First-principles data

When arsenic monoselenide (#19) is calculated with r²SCAN+rVV10, the m$_{e}$* is 0.54 m0.

We ran r²SCAN+rVV10 on Rb2OsO2Cl4 (I4/mmm) and found that its m$_{e}$* is 9.70 m0.

We ran r²SCAN+rVV10 on C$_{3}$H$_{4}$CdIN$_{3}$S (#14) and found that its m$_{e}$* is 3.80 m0.

When SrPbSn$_{2}$Br$_{8}$ (#10) is calculated with r²SCAN+rVV10, the m$_{e}$* is 0.66 m0.

When manganese monoselenide (#38) is calculated with DFT-r2SCAN, the m$_{e}$* is 0.89 m0.

We ran r²SCAN+rVV10 on cadmium phosphinate (#15) and found that its m$_{e}$* is 2.00 m0.

We ran DFT-r2SCAN on Cs$_{2}$AcIO$_{6}$ (#166) and found that its m$_{e}$* is 0.80 m0.

When Sr$_{2}$Ca$_{2}$BiSbO (#107) is calculated with r²SCAN+rVV10, the m$_{e}$* is 0.23 m0.

We ran r²SCAN+U on GaVO$_{3}$ (#194) and found that its m$_{e}$* is 2.40 m0.

We ran DFT-r2SCAN on Tb$_{3}$YN$_{4}$ (#65) and found that its m$_{e}$* is 0.19 m0.

We ran r²SCAN+U+rVV10 on MnCrCl6 (C2) and found that its m$_{e}$* is 13.00 m0.

When TaHTeSe (#160) is calculated with r²SCAN+rVV10, the m$_{e}$* is 0.52 m0.

We ran r²SCAN+U+rVV10 on CsRbFe$_{2}$Cl$_{8}$ (#12) and found that its m$_{e}$* is 42.00 m0.

When TlLaTeS (#166) is calculated with r²SCAN+rVV10, the m$_{e}$* is 1.80 m0.

When LiPrHf$_{2}$N$_{4}$ (#63) is calculated with DFT-r2SCAN, the m$_{e}$* is 0.39 m0.

When C$_{16}$H$_{13}$NO$_{5}$S$_{2}$Se (#4) is calculated with r²SCAN+rVV10, the m$_{e}$* is 8.80 m0.